DFT results

Crystal & Case & Functional & Remark & Result \\
\hline
low-density a-InGaZnO4 (ρ = 5.53 g/cm³) & Zn atom (bonded to 4 O; 3.69 Å from the defect) at an O vacancy (charge +2; the missing O was bonded to 2 In and 1 Ga; nearest metals In at 2.1 Å, In at 2.5 Å, Ga at 2.6 Å, Ga at 3.2 Å and Zn at 3.6 Å) & DFT (r2SCAN) & such values missed their lab check; a learned potential made the glass; includes a lasting rearrangement of the glass & ⁶⁷Zn quadrupole coupling constant (C_Q) 27.3 MHz; η_Q 0.56 \\
amorphous In-Ga-Zn oxide (In:Ga:Zn = 1:1:2) & Zn atom (bonded to 4 O at 1.90 to 2.09 Å), defect-free, quenched sample 3 & DFT (r2SCAN) & such values missed their lab check; a learned potential made the glass & ⁶⁷Zn quadrupole coupling constant (C_Q) 27.6 MHz; η_Q 0.69 \\
amorphous In-Ga-Zn oxide (In:Ga:Zn = 1:2:1) & Zn atom (bonded to 4 O at 1.89 to 2.01 Å), defect-free, quenched sample 2 & HSE06 on r2SCAN geometries & such values missed their lab check; a learned potential made the glass & ⁶⁷Zn quadrupole coupling constant (C_Q) 29.3 MHz \\
amorphous In-Zn oxide (In:Zn = 1:1) & Zn atom (bonded to 4 O; 3.55 Å from the defect) at an O vacancy holding two H (charge +2; as one H on metal and a hydroxyl; the missing O was bonded to 3 In and 1 Zn; nearest metals Zn at 1.9 Å, In at 2.2 Å, In at 2.2 Å, In at 2.7 Å and Zn at 3.3 Å) & HSE06 on r2SCAN geometries & such values missed their lab check; a learned potential made the glass; the structure isn't a minimum in HSE06 & ⁶⁷Zn quadrupole coupling constant (C_Q) 28.3 MHz \\